zinc-blende GaSb [F-43m], interstitial Pd by DD-RSH-CAM -> shortest Pd–Ga bond length, q = 0 2.53 angstrom